1. orthorhombic CoKO2 in Cmcm: r2SCAN+rVV10 bulk modulus B 44 GPa
2. rhombohedral InCoO3 in R3c, no spin: PBE bulk modulus B 169 GPa
3. FeGa3O6 in Cm: r2SCAN atomic volume 10.7 Å3/atom
4. orthorhombic VLiRb2O4 in Fddd: r2SCAN ρ 3.41 g cm⁻³, E_coh 4.75 eV per atom